Simulation summary

[r2SCAN+U] MnO₆PuRh (space group #15): site moments (Mn) = 3.41 μB, site moments (Rh) = -0.11 μB, site moments (Pu) = 2.34 μB